Task: estimate the PBEsol result for Si: the Si(001) surface with 1 P and 1 H added, and 3 Si removed, structure 102b30.
Answer: energy from the start -2.55 eV

Task: estimate the PBEsol result for AlN: AlN with 1 Ge, 1 O and 1 H added, and 1 Al and 2 N removed, structure 2189f2.
Answer: energy from the start -0.58 eV

Q: What does r²SCAN give for Al2O3: the α-Al2O3(0001) surface with 2 Al and 2 F added, and 1 O removed, structure 6df320?
A: The energy from the start is -0.41 eV.

Q: What does r²SCAN give for ZrO2: monoclinic ZrO2 with 2 N and 3 H added, in charge state +1, structure 5dbeae?
A: The energy from the start is -2.03 eV.

Q: What does PBEsol give for SiC: 4H-SiC with 2 N and 1 H added, and 3 C removed, in charge state +1, structure e4a4a5?
A: The energy from the start is -2.05 eV.

Task: estimate the PBEsol result for MoS2: monolayer MoS2 with 3 O and 1 Si added, structure 22e627.
Answer: energy from the start -0.10 eV

Task: estimate the PBEsol result for HfO2: monoclinic HfO2 with 1 C and 4 H added, in charge state +2, structure 2e31cd.
Answer: energy from the start -3.90 eV

Task: estimate the PBEsol result for GaN: GaN with 1 Al and 2 H added, and 1 Ga removed, in charge state +2, structure fbb4e1.
Answer: energy from the start -0.21 eV

Q: What does PBEsol give for In2O3: In2O3 with 1 Al, 1 N and 2 H added, and 1 In removed, in charge state −1, structure c79dce?
A: The energy from the start is -4.49 eV.

Task: estimate the r²SCAN result for GaAs: GaAs with 3 As removed, in charge state −1, structure c8ab58.
Answer: energy from the start -1.30 eV

Task: estimate the PBEsol result for TiN: the TiN(001) surface with 2 O, 1 W and 3 H added, structure db5776.
Answer: energy from the start -9.24 eV

Task: estimate the PBEsol result for InP: InP with 1 Be, 1 Mg and 2 H added, and 2 In removed, structure f51c07.
Answer: energy from the start 0.39 eV